DFT results

* SnSi2 in Pm, Bi substituting for Sn (site 3 of 4), 1 in 8: DFT (LDA) calculated E_LUMO − E_HOMO 0.000 eV
* stannite-type ZnCu2GeTe4, chromium at the zinc position, 1-in-4 replacement: DFT-PBEsol (remark: doubtful: the moment doesn't fit the electron count, so bands are partly filled on this k-mesh) calculated E_LUMO − E_HOMO 0.000 eV
* SnHg2SiAs4 in I-4: DFT-HSE06 calculated E_LUMO − E_HOMO 0.017 eV
* AlIn6P6Sb in R3m, neutral phosphorus vacancy (site 1 of 6), 42 atoms per supercell: DFT-HSE06 calculated E_LUMO − E_HOMO 0.000 eV
* Si7C4Ge3 in R3, neutral Si vacancy (next to 1 C), 42-atom cell: DFT-r2SCAN calculated E_LUMO − E_HOMO 0.177 eV
* FeBaS2O8 in P-3, neutral iron self-interstitial, 36 atoms per supercell: r2SCAN+rVV10 calculated E_LUMO − E_HOMO 0.746 eV
* In7P4As3 in R3m, ruthenium at the indium position (site 1 of 7), 1-in-21 replacement: r2SCAN+D3(BJ)-ATM calculated E_LUMO − E_HOMO 0.000 eV
* Nb2Li6PO6 in P1, near pair: r2SCAN+rVV10 calculated E_LUMO − E_HOMO 0.632 eV